With PBE, we obtain for YLuO3 (space group R3c) an ε_∞ (isotropic average) of 4.086, an orientationally averaged refractive index in the long-wavelength limit of 2.021 and a linear birefringence (e-ray index minus o-ray index) of -0.057.
With PBE+D3(BJ), we obtain for a sheet of TaSTe (space group R3m) (1 layer) an electronic density of states near the Fermi level (within about 0.2 eV) of 1.014 states/eV per atom.